{"formula": "Hf2GeSiO8", "sg": "I-4", "xc": "r2SCAN", "remark": "doubtful", "hole effective mass (harmonic mean over directions) [m₀]": 1.477}
{"formula": "chalcopyrite zinc germanium arsenide", "xc": "mBJ", "hole effective mass (harmonic mean over directions) [m₀]": 0.162, "observed": "hole mass = 0.4 m_e (chalcopyrite)"}
{"formula": "WZ aluminum arsenide", "xc": "PBEsol", "hole effective mass (harmonic mean over directions) [m₀]": 0.282}
{"formula": "TiZrSr2O6", "sg": "P4/mmm", "case": "1/1 SL", "xc": "PW91", "remark": "doubtful", "hole effective mass (harmonic mean over directions) [m₀]": 1.394}
{"formula": "RbCsSe", "sg": "P4/mmm", "case": "2/2 SL", "xc": "PBEsol", "remark": "doubtful", "hole effective mass (harmonic mean over directions) [m₀]": 2.044}
{"formula": "GdScO3 (gadolinium scandate)", "sg": "P3m1", "case": "1/1 SL", "xc": "PBEsol", "remark": "doubtful", "hole effective mass (harmonic mean over directions) [m₀]": 0.940}
{"formula": "TiCl4 (titanium(IV) chloride)", "sg": "P2/c", "xc": "LDA", "remark": "doubtful", "hole effective mass (harmonic mean over directions) [m₀]": 0.983}
{"formula": "In2GaAlAs2P2", "sg": "Pmm2", "case": "3 + 3 superlattice", "xc": "LDA", "hole effective mass (harmonic mean over directions) [m₀]": 0.135}
{"formula": "GaAlPAs", "sg": "P-4m2", "case": "4/4 SL", "xc": "PBEsol", "hole effective mass (harmonic mean over directions) [m₀]": 0.238}
{"formula": "Sr2BiTaO6", "sg": "Amm2", "xc": "r2SCAN", "remark": "doubtful", "hole effective mass (harmonic mean over directions) [m₀]": 1.918}
{"formula": "GaIn3Se2S2", "sg": "P3m1", "xc": "SCAN", "hole effective mass (harmonic mean over directions) [m₀]": 0.299}
{"formula": "chalcopyrite silver aluminium selenide", "sg": "I-42d", "xc": "PBE", "hole effective mass (harmonic mean over directions) [m₀]": 0.368}